Calculated properties

Al3Pd2Rh (P-3m1, no. 164) by r2SCAN meta-GGA -> resistivity times mean free path along worst axis 8.78 ×10⁻¹⁶ Ω m²